First-principles data

Crystal; Symmetry; Theory; Remark; Result
Cs2RbTaS8; I-42m; DFT-PBE; doubtful: it includes the strain energy of another functional's geometry; E_f -0.79 eV per atom
tetragonal Sb2Se; #129; PBEsol+D3(BJ); -; electronic DOS in a window of about ±0.2 eV centered on the Fermi energy 0.432 states/eV per atom
La2FeVS6; Fm-3m; RPBE; -; net spin moment 0.38 μB per atom
trigonal Al2Ni9Ge; #164; DFT-r2SCAN; -; theoretical VBM–CBM gap 0.00 eV